First-principles data

r²SCAN+rVV10 gives Cs4CrS4 in P42/nmc an electrons per atom (filled shells, Cs 5p) of 6.0, a band centre from the valence band top (filled shells, Cs 5p) of -8.68 eV, an electrons per atom (filled shells, Cr 3d) of 4.8, a band centre from the valence band top (filled shells, Cr 3d) of -2.43 eV, an electrons per atom (filled shells, S 3p) of 5.0 and a band centre from the valence band top (filled shells, S 3p) of -1.96 eV.

r²SCAN+U gives Ba4Nd2Cu2O9 in P-4n2 an electrons per atom (filled shells, O 2p) of 5.2 and a band centre from the valence band top (filled shells, O 2p) of -1.73 eV.

r²SCAN+rVV10 predicts that Sr4BiP2 in I-42d has an electrons per atom (filled shells, Bi 6s) of 1.8, a band centre from the Fermi level (filled shells, Bi 6s) of -9.71 eV, an electrons per atom (filled shells, Bi 6p) of 4.7, a band centre from the Fermi level (filled shells, Bi 6p) of -0.95 eV, an electrons per atom (filled shells, P 3p) of 4.8 and a band centre from the Fermi level (filled shells, P 3p) of -0.98 eV.

r2SCAN gives Y2ScRh3 in Cmmm an electrons per atom (filled shells, Y 4d) of 2.0, a band centre from the Fermi level (filled shells, Y 4d) of -2.67 eV, an electrons per atom (filled shells, Sc 3d) of 1.7, a band centre from the Fermi level (filled shells, Sc 3d) of -2.47 eV, an electrons per atom (filled shells, Rh 4d) of 8.4 and a band centre from the Fermi level (filled shells, Rh 4d) of -2.62 eV.

r2SCAN predicts that NiPtGa6 in C2/m has an electrons per atom (filled shells, Ga 4p) of 2.0 and a band centre from the Fermi level (filled shells, Ga 4p) of -3.78 eV.

r2SCAN gives ScCo6Zn6 in Immm an electrons per atom (filled shells, Sc 3d) of 2.1, a band centre from the Fermi level (filled shells, Sc 3d) of -2.24 eV, an electrons per atom (filled shells, Co 3d) of 7.9, a band centre from the Fermi level (filled shells, Co 3d) of -2.52 eV, an electrons per atom (filled shells, Zn 3d) of 10 and a band centre from the Fermi level (filled shells, Zn 3d) of -7.50 eV.

r2SCAN predicts that Ni3Rh4Ir in C2/m has an electrons per atom (filled shells, Ni 3d) of 8.7, a band centre from the Fermi level (filled shells, Ni 3d) of -2.19 eV, an electrons per atom (filled shells, Rh 4d) of 8.2, a band centre from the Fermi level (filled shells, Rh 4d) of -3.08 eV, an electrons per atom (filled shells, Ir 5d) of 7.8 and a band centre from the Fermi level (filled shells, Ir 5d) of -3.67 eV.

r²SCAN+rVV10 gives ordered Cd0.5Zn0.5Se in Pmn21 an electrons per atom (filled shells, Cd 4d) of 10, a band centre from the valence band top (filled shells, Cd 4d) of -8.00 eV, an electrons per atom (filled shells, Zn 3d) of 10, a band centre from the valence band top (filled shells, Zn 3d) of -6.47 eV, an electrons per atom (filled shells, Se 4p) of 5.2 and a band centre from the valence band top (filled shells, Se 4p) of -2.34 eV.

r2SCAN gives Nb2CrPt9 in P4/mmm an electrons per atom (filled shells, Nb 4d) of 4.0, a band centre from the Fermi level (filled shells, Nb 4d) of -4.15 eV, an electrons per atom (filled shells, Cr 3d) of 4.9, a band centre from the Fermi level (filled shells, Cr 3d) of -1.67 eV, an electrons per atom (filled shells, Pt 5d) of 8.9 and a band centre from the Fermi level (filled shells, Pt 5d) of -3.99 eV.

r2SCAN gives Ta2AlC MAX phase in P63/mmc an electrons per atom (filled shells, Ta 5d) of 4.0, a band centre from the Fermi level (filled shells, Ta 5d) of -3.61 eV, an electrons per atom (filled shells, Al 3p) of 2.2, a band centre from the Fermi level (filled shells, Al 3p) of -3.56 eV, an electrons per atom (filled shells, C 2p) of 3.2 and a band centre from the Fermi level (filled shells, C 2p) of -5.31 eV.

r²SCAN+rVV10 predicts that C18H10Cl8CuF4N2S2 in P-1 has an electrons per atom (filled shells, F 2p) of 5.2 and a band centre from the valence band top (filled shells, F 2p) of -6.71 eV.

r²SCAN+rVV10 gives RbAg2IrCl6 in R-3 an electrons per atom (filled shells, Cl 3p) of 5.5 and a band centre from the valence band top (filled shells, Cl 3p) of -3.34 eV.

r2SCAN predicts that FeNiSb6 in C2/m has an electrons per atom (filled shells, Sb 5p) of 3.3 and a band centre from the Fermi level (filled shells, Sb 5p) of -3.12 eV.

r2SCAN predicts that ordered CuI0.5Cl0.5 in I-42d has an electrons per atom (filled shells, Cu 3d) of 9.9, a band centre from the valence band top (filled shells, Cu 3d) of -1.45 eV, an electrons per atom (filled shells, I 5p) of 5.4, a band centre from the valence band top (filled shells, I 5p) of -3.91 eV, an electrons per atom (filled shells, Cl 3p) of 5.6 and a band centre from the valence band top (filled shells, Cl 3p) of -5.55 eV.

r²SCAN+rVV10 predicts that Cs4Ge2S7 in C2/c has an electrons per atom (filled shells, Cs 5p) of 6.0, a band centre from the valence band top (filled shells, Cs 5p) of -7.33 eV, an electrons per atom (filled shells, Ge 4s) of 1.2, a band centre from the valence band top (filled shells, Ge 4s) of -9.44 eV, an electrons per atom (filled shells, Ge 4p) of 2.2 and an electrons per atom (filled shells, S 3p) of 4.7.

r2SCAN gives Zr3Fe8Sn in R3m an electrons per atom (filled shells, Sn 5p) of 3.2 and a band centre from the Fermi level (filled shells, Sn 5p) of -3.62 eV.

r2SCAN gives Zr3Rh2CuAl3 in P-62m an electrons per atom (filled shells, Zr 4d) of 3.0, a band centre from the Fermi level (filled shells, Zr 4d) of -2.53 eV, an electrons per atom (filled shells, Rh 4d) of 8.3, a band centre from the Fermi level (filled shells, Rh 4d) of -3.07 eV, an electrons per atom (filled shells, Cu 3d) of 9.7 and a band centre from the Fermi level (filled shells, Cu 3d) of -4.06 eV.

r2SCAN gives CeAc3N4 in Pmn21 an electrons per atom (filled shells, Ac 5f) of 0.4, a band centre from the Fermi level (filled shells, Ac 5f) of -2.53 eV, an electrons per atom (filled shells, N 2p) of 3.9 and a band centre from the Fermi level (filled shells, N 2p) of -2.51 eV.

r2SCAN predicts that Ni2PtZn in I4/mmm has an electrons per atom (filled shells, Ni 3d) of 8.9, a band centre from the Fermi level (filled shells, Ni 3d) of -1.88 eV, an electrons per atom (filled shells, Pt 5d) of 9.2, a band centre from the Fermi level (filled shells, Pt 5d) of -3.85 eV, an electrons per atom (filled shells, Zn 3d) of 10 and a band centre from the Fermi level (filled shells, Zn 3d) of -7.49 eV.

r2SCAN predicts that Sc4PdGaAl2 in R-3m has an electrons per atom (filled shells, Ga 4p) of 2.5, a band centre from the Fermi level (filled shells, Ga 4p) of -2.79 eV, an electrons per atom (filled shells, Al 3p) of 2.5 and a band centre from the Fermi level (filled shells, Al 3p) of -2.45 eV.

r2SCAN gives Mg10TiSnO8(BO3)4 in C2/m an electrons per atom (filled shells, Ti 3d) of 1.9, a band centre from the valence band top (filled shells, Ti 3d) of -2.75 eV, an electrons per atom (filled shells, Sn 5s) of 0.7, a band centre from the valence band top (filled shells, Sn 5s) of -6.39 eV, an electrons per atom (filled shells, Sn 5p) of 0.9 and a band centre from the valence band top (filled shells, Sn 5p) of -3.61 eV.

r2SCAN predicts that Ta4V2Ga3C3 in C2/c has an electrons per atom (filled shells, Ga 4p) of 2.3, a band centre from the Fermi level (filled shells, Ga 4p) of -3.53 eV, an electrons per atom (filled shells, C 2p) of 3.3 and a band centre from the Fermi level (filled shells, C 2p) of -5.10 eV.

r2SCAN predicts that NaTa(AsO4)2 in C2/m has an electrons per atom (filled shells, Ta 5d) of 2.3, a band centre from the valence band top (filled shells, Ta 5d) of -4.81 eV, an electrons per atom (filled shells, As 4s) of 0.5, a band centre from the valence band top (filled shells, As 4s) of -9.06 eV, an electrons per atom (filled shells, As 4p) of 1.2 and a band centre from the valence band top (filled shells, As 4p) of -5.12 eV.

r2SCAN gives Ho11In6Ge4 in I4/mmm an electrons per atom (filled shells, Ge 4s) of 1.3, a band centre from the Fermi level (filled shells, Ge 4s) of -8.27 eV, an electrons per atom (filled shells, Ge 4p) of 3.2 and a band centre from the Fermi level (filled shells, Ge 4p) of -2.01 eV.

r²SCAN+rVV10 gives MnPS4 in P-1 an electrons per atom (filled shells, Mn 3d) of 5.3, a band centre from the valence band top (filled shells, Mn 3d) of -3.03 eV, an electrons per atom (filled shells, P 3p) of 2.8, an electrons per atom (filled shells, S 3p) of 4.5 and a band centre from the valence band top (filled shells, S 3p) of -2.99 eV.

r2SCAN predicts that SrMg2Au2 in P4/mmm has an electrons per atom (filled shells, Au 5d) of 9.8 and a band centre from the Fermi level (filled shells, Au 5d) of -4.87 eV.

r2SCAN gives Ni2PdBi4 in C2/m an electrons per atom (filled shells, Bi 6p) of 3.2 and a band centre from the Fermi level (filled shells, Bi 6p) of -3.09 eV.

r2SCAN gives Sc2MnGe2 in P4/mbm an electrons per atom (filled shells, Ge 4p) of 3.3 and a band centre from the Fermi level (filled shells, Ge 4p) of -3.05 eV.

r2SCAN predicts that Cu2Ag3 in C2/m has an electrons per atom (filled shells, Cu 3d) of 9.8, a band centre from the Fermi level (filled shells, Cu 3d) of -2.78 eV, an electrons per atom (filled shells, Ag 4d) of 9.9 and a band centre from the Fermi level (filled shells, Ag 4d) of -4.89 eV.

r2SCAN gives YRhZnSi2 in I-4m2 an electrons per atom (filled shells, Si 3p) of 3.2 and a band centre from the Fermi level (filled shells, Si 3p) of -3.66 eV.

r2SCAN gives Cs2Ga2O(BO3)2 in P21/c an electrons per atom (filled shells, Cs 5p) of 5.9, a band centre from the valence band top (filled shells, Cs 5p) of -6.34 eV, an electrons per atom (filled shells, Ga 4s) of 0.5, a band centre from the valence band top (filled shells, Ga 4s) of -6.02 eV, an electrons per atom (filled shells, Ga 4p) of 0.8 and a band centre from the valence band top (filled shells, Ga 4p) of -3.68 eV.

r2SCAN gives Sr2Mg3Zn4 in Cmce an electrons per atom (filled shells, Zn 3d) of 10 and a band centre from the Fermi level (filled shells, Zn 3d) of -7.34 eV.